Calculated properties

compound; symmetry; theory; calculated band gap [eV]
CaV2O6; C2/m, no. 12; r2SCAN+U; 3.3
GeSiAs2; R3m; DD-RSH-CAM with spin-orbit coupling; 0.7
Tl2AgAl3Si3O12; P6_3, no. 173; DD-RSH-CAM with spin-orbit coupling; 6.4
Cu2HgSiS4; I-42m; HSE; 1.6